Formula & Symmetry & Functional & Result \\
\hline
ordered In1.5Al0.5O3 & R-3, rhombohedral & DFT-r2SCAN & electron-phonon contribution to the band gap temperature coefficient at 300 K (fixed lattice) -0.47 meV/K; electron-phonon zero-point renormalization of the band gap (fixed lattice) -401 meV; constant-volume vibrational band-gap renormalisation at 300 K -474 meV \\
CaC2-type BaO2 & - & DFT-r2SCAN & dE_g/dT due to thermal expansion at 300 K -0.11 meV/K; implicit (lattice dilation) part of the zero-point bandgap correction -9 meV; thermal expansion contribution to the band gap renormalization at 300 K (including zero-point expansion) -31 meV \\
In2TeSe4 & I4/m, tetragonal & DFT-r2SCAN & electron-phonon contribution to the band gap temperature coefficient at 300 K (fixed lattice) -0.97 meV/K; electron-phonon zero-point renormalization of the band gap (fixed lattice) -122 meV; constant-volume vibrational band-gap renormalisation at 300 K -350 meV \\
MgB9N & R-3m & DFT-r2SCAN & dE_g/dT due to thermal expansion at 300 K 0.02 meV/K; implicit (lattice dilation) part of the zero-point bandgap correction 13 meV; thermal expansion contribution to the band gap renormalization at 300 K (including zero-point expansion) 16 meV \\